r2SCAN+rVV10 gives ordered Sn0.3Ge0.4Si0.3 (space group Cm) (remark: doubtful: it includes the strain energy of another functional's geometry) a heat of formation of 0.08 eV per atom.